Calculated properties

HSE06+D3(BJ) run on rhombohedral Cu2MoCl6 in R-3, -1.5% equibiaxial strain in (0001) finished: magnetization M = 0.2 μ_B/atom
MN15 run on C4H8CuN2O4 in P21/c, at 4 GPa finished: computed E_gap = 5.4 eV